R3m InGaZnO₄ with Hf substituted for 4% of the In atoms (4.9×10²⁰ cm⁻³) (layered host with Ga and Zn in separate planes, neutral periodic dopants, undoped r2SCAN lattice kept, Wyckoff site symmetry 3m, no SOC) was studied in LAK on r²SCAN geometries (remark: not checked against measurements; another form is close in energy, and other methods may prefer it), where its number of free electrons per dopant atom equals 1.
Within HISS, Al on Si's site with added H near the interface of nitrided SiO2 on the polar faces of 4H-SiC (nitrided SiO₂/4H-SiC interface 1 (Si face, (0001)), 5.8 Å into the 4H-SiC) (remark: one site in one model; a metastable level in HSE06; the same calculation in HSE06 missed its lab check) is found to have an ε(-1/-2) − E_VBM, 4H-SiC of 2.16 eV.
interstitial H near the interface of amorphous Al2O3 on β-Ga2O3(-201) (4.3 Å into the β-Ga2O3 from interface 1, bonded to 1 O at charge +1, bonded to 2 Ga at charge -1) was studied in HSE06 (remark: one site in one model), where its total spin moment in charge state -1 equals 0.00 μB, its shortest bond distance from the H atom, to a neighbouring Ga, charge state -1 equals 1.673 Å and its IAO charge on the hydrogen atom (q = -1) equals -0.17 e.
the Ga vacancy-2H complex in the near-interface region of Al₂O₃ on GaN(0001) (at a depth of 3.4 Å in GaN, measured from interface 1 between its Ga face (0001) and Al₂O₃) was studied in HSE06 (remark: one site in one model), where its total spin moment in charge state 0 equals 1 μB and its Hirshfeld spin population of the most spin-polarized atom, N, charge state 0 equals 0.74 μB.
N on O's site with added H (charge +6; 3.7 Å into the amorphous InGaZnO4 from the interface; nearest its centre are O at 0.8 Å, H at 1.1 Å and N at 1.1 Å) in a stack of a-Al₂O₃ on a-InGaZnO₄ was studied in PBEsol on HSE06 geometries (remark: atoms' shifts narrowly missed their lab check; one small model of the interface; includes a wider rearrangement of the stack; an unsure alignment; atoms move off their sites), where its initial-state ΔBE(O 1s) due to the defect (single atom, lower ΔBE of 2 site types 3.6 Å from defect center) equals 1.04 eV, its initial-state ΔBE(O 1s) due to the defect (single atom, higher ΔBE of 2 site types 3.6 Å from defect center) equals 1.14 eV, its defect-induced initial-state O 1s CLS of a single atom at 3.7 Å from the centre of the defect equals 1.59 eV, its defect-induced initial-state In 3d CLS of a single atom at 3.7 Å from the centre of the defect equals 0.87 eV and its defect-induced initial-state O 1s CLS of a single atom at 3.8 Å from the centre of the defect equals 1.00 eV.
An H atom (neighbours Ga at 1.86 Å (which has 4 O); nearest O at 2.43 and 2.44 Å; H at 0.922 Å) at an O vacancy holding two H (charge +1; as H2; the missing O was bonded to 2 Ga and 2 Zn; nearest metals Ga at 2.2 Å, Ga at 2.3 Å, Zn at 2.3 Å, Zn at 2.4 Å and Zn at 3.4 Å) in amorphous oxide of Ga and Zn in the atomic ratio 2:1 was studied in r2SCAN (remark: a learned potential made the glass; this form is never the stable one in HSE06), where its s-channel spin population in the atom's projector augmented-wave sphere equals 0.061 electrons.
Within r²SCAN+rVV10, the band of the Si-H stretch of SiH3 bonded to O (the 3rd highest in wavenumber of 3 such; one mode per cell) at the reacting site after the step O-H* + SiH3(NiPr2) → O-SiH3* + HNiPr2 on amorphous InGaZnO₄ surface with 6.9 OH groups per nm² (cell covering 1.2 square nanometres) (remark: one small patch, and a learned potential made the glass; the product may have lower forms) is found to have a mean internuclear distance r of the bonds taking part in the stretch of 1.499 Å and a bond-projected interatomic force constant in Cartesian coordinates of 14.6 eV/Å².
HfO₂ in the tetragonal P42/nmc phase with 3.12% magnesium and 6.25% tantalum substitution on the cation sublattice (0 GPa, Hf₂₉Ta₂MgO₆₄ quasirandom supercell, single configuration) was studied in LDA (remark: the same calculation in r2SCAN+rVV10 missed its lab check; the cell is held, and may deform if free; functionals disagree widely), where its one third of the trace of the static dielectric tensor at fixed strain equals 81.9, its minimum principal value of the static relative permittivity tensor at fixed strain equals 19.2, its intermediate principal low-frequency dielectric constant at constant strain, ionic plus electronic equals 72.3 and its ε_max^S (static, largest principal value) equals 154.3.